With r²SCAN, we obtain for an O vacancy near the interface of amorphous HfO2 on amorphous InGa3Zn2O8 (0.1 Å into the amorphous HfO2 from interface 2, at a site bonded to 2 Hf + 1 In + 1 Zn) (remark: one site in one model; one charge is only metastable; the defect moves or rebonds away from this site; not converged with the cell's size; a lower structure may be missing; the same calculation in HSE06 missed its lab check) an E(+2/+1) − E_V, with E_V of amorphous InGa3Zn2O8 of 3.52 eV and an E(+2/0) − E_V, with E_V of amorphous InGa3Zn2O8 of 2.63 eV.
Calculations on a Ga vacancy containing 3 extra H near the interface of an amorphous Al2O3 film on amorphous InGa3Zn2O8 (at a depth of 2.2 Å in amorphous InGa3Zn2O8 from interface 1) with TASK (remark: one site in one model; one charge is only metastable; includes a wider rearrangement of the stack; the same calculation in HSE06 missed its lab check) yield an E(+1/0) − E_V, with E_V of amorphous InGa3Zn2O8 of -1.35 eV.